DFT results

r2SCAN+rVV10 run on In2TeSe in P-6m2 finished: crystallographic density D_x = 5.58 g cm⁻³, energy above the lowest-energy combination of other phases = 19 meV per atom, E_coh = 3.15 eV/atom
r2SCAN run on ZrFe4Al8 in I4/mmm finished: crystallographic density D_x = 4.82 g cm⁻³, energy above the lowest-energy combination of other phases = -30 meV per atom, E_coh = 4.47 eV/atom, electronic DOS g(E_F) = 0.40 per eV per atom
r2SCAN+rVV10 run on BiRuF7 in I4/m finished: crystallographic density D_x = 5.62 g cm⁻³, energy above the lowest-energy combination of other phases = 118 meV per atom, E_coh = 3.87 eV/atom
r2SCAN+rVV10 run on GdBi3O6 in Pa-3 finished: crystallographic density D_x = 8.57 g cm⁻³, energy above the lowest-energy combination of other phases = 94 meV per atom, E_coh = 4.78 eV/atom
r2SCAN run on Cs5LuNi4O10 in I-4 finished: crystallographic density D_x = 5.46 g cm⁻³, E_coh = 4.28 eV/atom
r2SCAN+rVV10 run on Bi2GaSnTe6 in P-1 finished: crystallographic density D_x = 6.74 g cm⁻³, energy above the lowest-energy combination of other phases = 32 meV per atom, E_coh = 2.92 eV/atom, electronic DOS g(E_F) = 0.03 per eV per atom
r2SCAN run on In3WN5 in P-1 finished: crystallographic density D_x = 6.50 g cm⁻³, energy above the lowest-energy combination of other phases = 105 meV per atom, E_coh = 4.46 eV/atom
r2SCAN run on Nb8Mn12Be3Al in P2/m finished: crystallographic density D_x = 7.23 g cm⁻³, energy above the lowest-energy combination of other phases = 18 meV per atom, E_coh = 4.49 eV/atom, electronic DOS g(E_F) = 0.69 per eV per atom